First-principles data

1. Ba2IrPdGe [P4/nmm]: DFT (r2SCAN) real dielectric function ε1(633 nm) 3.6, optical dielectric constant (imaginary part, 633 nm) 13
2. triclinic C12H24CdN10O10 [No. 2]: r2SCAN+rVV10 K/μ 2.24, longitudinal elastic wave velocity (vl) 4.09 km s⁻¹, S-wave velocity VS 2.16 km s⁻¹, average sound velocity 2.42 km s⁻¹, θ_Debye 349 K, amorphous limit of the lattice thermal conductivity 1.1 W/m-K
3. Sr6AgAu5 [Cmmm]: DFT (r2SCAN) Ag 4d orbital occupancy per atom 9.9, Ag 4d-band center vs. EF (occupied states) -5.06 eV, Au 5d orbital occupancy per atom 9.9, Au 5d-band center vs. EF (occupied states) -4.61 eV
4. monoclinic LiNpTi2O8 [No. 12]: r2SCAN+SOC valence-band spin-splitting energy 0.00 meV, valence-band spin-splitting coefficient α 0.00 eV Å, conduction-band spin splitting 0.00 meV, spin-splitting coefficient αCB 0.00 eV Å
5. orthorhombic Ba3Rh4Sb4 [No. 71]: r2SCAN+rVV10 B 73.8 GPa
6. Er2Co3Si5 [C2/c]: DFT (r2SCAN) (remark: metallic, and in good metals electrons carry most of the heat) K/μ 1.62, longitudinal elastic wave velocity (vl) 6.08 km s⁻¹, S-wave velocity VS 3.54 km s⁻¹, average sound velocity 3.93 km s⁻¹, θ_Debye 481 K, amorphous limit of the lattice thermal conductivity 1.2 W/m-K
7. monoclinic FeNi5 [No. 12]: DFT (r2SCAN) magnetic moment 1.1 Bohr magnetons per atom
8. monoclinic SrCa2CoF8 [No. 10]: r2SCAN+U computed minimum direct band gap 4.78 eV